- S vacancy with added F near the interface of amorphous HfO2 on monolayer MoS2, 1.5 Å into the monolayer MoS2 from interface 1: HSE06+D3(BJ) (remark: one site in one model) total spin magnetization in charge state 0 1 μ_B, shortest bond distance from the F atom, to a neighbouring Mo, charge state 0 2.129 angstrom, IAO charge on the fluorine atom (q = 0) -0.52 e, largest atomic Hirshfeld spin population, on Mo, charge state 0 0.79 μ_B